Simulation summary

Cs2HfCl4Br2 (space group C2/m), +1% biaxial strain in the (100) plane by M11 => calculated direct gap Eg,dir 10.26 eV
AsMgPSi (space group I212121) by DD-r²SCANH => calculated direct gap Eg,dir 2.116 eV
AlB5N6 (space group P3m1), +1.5% (0001) biaxial strain by DFT-HSE06 => calculated direct gap Eg,dir 6.682 eV
NaLaSSe (space group R3m) by PBEsol+D3(BJ) => calculated direct gap Eg,dir 2.556 eV
O12WY6 (space group R-3) by DD-RSH-CAM => calculated direct gap Eg,dir 6.084 eV
C4HfSiZr2 (space group P3m1), -1.5% (11-20) biaxial strain by DFT-HSE06 => calculated direct gap Eg,dir 1.695 eV
LuMgNO (space group P4/mmm), +3% (110) biaxial strain by r²SCAN50 => calculated direct gap Eg,dir 5.050 eV
Au2CdGeSe2Te2 (space group C2) by DFT-HSE06 => calculated direct gap Eg,dir 0.847 eV
Br3Ca3P (space group Pm-3m), lattice fixed to that of Ca3AsBr3 by DFT-HSE06 => calculated direct gap Eg,dir 2.630 eV
AgI4InRb2 (space group P2/m) by DD-r²SCANH => calculated direct gap Eg,dir 4.314 eV
ordered K2Te0.5Se0.5 (space group P4/mmm), lattice fixed to that of Rb4TeSe by DFT-HSE06 => calculated direct gap Eg,dir 2.570 eV
ordered Rb0.5K2.5P (space group P3m1), +1.5% biaxial strain parallel to (0001), zero out-of-plane strain by DFT-HSE06 => calculated direct gap Eg,dir 0.777 eV, ΔE vs. the undeformed cell 1.938 meV atom⁻¹, average in-plane stress (tensile positive) 0.550 GPa
ordered Al0.75In0.25P0.75As0.25 (space group Pmm2) by HSE12 => calculated direct gap Eg,dir 2.496 eV
FSY (space group P63mc) by WC => calculated direct gap Eg,dir 3.346 eV
ordered In0.2Ga0.8P0.4As0.6 (space group R3m), under 2 GPa pressure by DD-r²SCANH => calculated direct gap Eg,dir 1.644 eV
InAl3PAs3 (space group Pmm2), at 2 GPa by HSE12s => calculated direct gap Eg,dir 1.950 eV
S4Se6Sn4Ti (space group P3m1), under 4 GPa pressure by CAM-B3LYP => calculated direct gap Eg,dir 3.444 eV
zinc blende MgSe by SCAN => calculated direct gap Eg,dir 3.328 eV; vs experiment: band gap = 4.0 eV (zincblende)
ordered Mg0.4Hg0.2Zn0.4Te (space group R3m), +6.75% shear, axes [0001] and [11-20] by DD-r²SCANH => calculated direct gap Eg,dir 1.708 eV
ordered K0.5Na0.5TaO3 (space group Fm-3m) by DFT (LDA) => calculated direct gap Eg,dir 2.114 eV
wolframite-type GaO4Ta by MN15-L => calculated direct gap Eg,dir 4.682 eV
AgF6Rb2Rh (space group Fm-3m) by DFT-r2SCAN => calculated direct gap Eg,dir 2.006 eV
CsNaSe (space group P42/mmc) by DFT-r2SCAN => calculated direct gap Eg,dir 1.711 eV
OZn (space group R3m), +3% uniaxial deformation along [0001] by LAK => calculated direct gap Eg,dir 1.363 eV; vs experiment: unstrained OZn (P63mc): band gap = 3.4 eV (298 K)
B4Ga2N3P3 (space group C222) by DFT-r2SCAN => calculated direct gap Eg,dir 0.699 eV
Be4CsP3 (space group P4/mmm) by TPSS => calculated direct gap Eg,dir 0.975 eV
FNa3Te (space group Pm-3m), -1.6% (001) biaxial strain by HSE12+SOC => calculated direct gap Eg,dir 3.572 eV, ΔE vs. the undeformed cell 2.362 meV atom⁻¹, average in-plane stress (tensile positive) -1.197 GPa
Cu2ZnGeTe4 (space group I-42m) by DFT-HSE06 => calculated direct gap Eg,dir 0.573 eV
ordered Ba2SeBr0.5Cl1.5 (space group Cm), lattice fixed to that of Sr4Se2BrCl3 by HISS => calculated direct gap Eg,dir 4.188 eV
zinc-blende BeSe (space group F-43m), +1.6% biaxial strain in the (110) plane by TASK => calculated direct gap Eg,dir 5.870 eV; vs experiment: unstrained BeSe (zincblende, F-43m): smallest direct gap = 5.5 eV (direct gap at zone centre)
Pb3Mg2S3Se2 (space group R3m) by DFT (LDA) => calculated direct gap Eg,dir 0.617 eV
ClHgIO2PbSr (space group Cm) by HISS+SOC => calculated direct gap Eg,dir 3.647 eV